When the (11-20) surface of BaSrCu2Si2 [P-3m1] (4.1 Å film) is calculated with r2SCAN, the mean distance to the nearest neighbour is 2.550 Å, the distance between the film's outermost nuclei is 2.593 Å and the shortest distance between two atoms is 2.171 Å.
When a (101)-oriented surface of Sc2BaAs2 [I4/mmm, No. 139] (d_slab = 12.5 Å) is calculated with PET-OMat-S (machine-learned potential), the surface energy is 0.74 J/m2.
When a neutral Si vacancy (site 3 of 5) in SnSi5 [Cmc21] (36-atom cell) is calculated with r2SCAN (remark: doubtful: a label or description may not fit the structure that was computed), the density of states within about 0.4 eV of the Fermi level is 0.184 states/eV per atom.
When an Y_{La} center in InCu4La [F-43m, No. 216] (with 25% yttrium) is calculated with r2SCAN, the lattice constant a is 7.319 Å, the mean distance from the doped site to its 16 nearest neighbours is 3.020 Å and the change in volume per atom is -1.755 %.
When a Se_{Cl} center in Ba3SiCl2 [Immm, No. 71] (1-in-10 replacement) is calculated with PET-MAD-S 1.6 (machine-learned potential), the substitution energy is 0.14 eV.
When Pb8O15Br [Imm2] is calculated with r2SCAN, the lattice constant a is 7.015 Å, the lattice constant b is 13.91 Å and the lattice constant c is 7.392 Å.
When a Ca_{Sr} center in IrSrGe2 [C2/c, No. 15] (1-in-8 replacement) is calculated with HSE06, the substitution energy is 0.03 eV.
When a Zn_{Zr} center (6-fold site) in hexagonal ZrO (1-in-18 replacement) is calculated with r2SCAN, the lattice constant a is 5.294 Å, the lattice constant c is 3.184 Å, the mean distance from the doped site to its 6 nearest neighbours is 2.369 Å and the change in volume per atom is 0.099 %.
We ran HSE06 on a (001)-oriented surface of VGe2O6 [C2/c, No. 15] (d_slab = 5.2 Å) (remark: doubtful) and found that its ionization energy is 6.15 eV.
We ran r2SCAN on a (110)-oriented surface of anatase HfO2 (d_slab = 5.6 Å) and found that its mean distance to the nearest neighbour is 1.947 Å, its distance between the film's outermost nuclei is 4.556 Å and its shortest distance between two atoms is 1.928 Å.
When HfMoSi4 [P4/mmm] is calculated with LAK, the density of states within about 0.4 eV of the Fermi level is 0.241 states/eV per atom.
When AlGa2Zr [I-4m2, No. 119] is calculated with r2SCAN, the density of states within about 0.4 eV of the Fermi level is 0.285 states/eV per atom.
We ran HSE06 on a (10-10)-oriented surface of W7V2 [P-3m1, No. 164] (d_slab = 15.2 Å) (remark: doubtful: it includes the strain energy of another functional's geometry) and found that its surface energy is 3.82 J/m2.
When KTl2AgH4 [Imm2] is calculated with r2SCAN, the volume is 18.9 Å³/atom.
When Au3NbZr4 [P4/mmm, No. 123] is calculated with r2SCAN, the lattice constant a is 3.311 Å and the lattice constant c is 14.56 Å.
We ran HSE06 on a neutral N interstitial in Sc6PtTe2 [P31m] (27-atom cell) and found that its density of states within about 0.4 eV of the Fermi level is 0.664 states/eV per atom.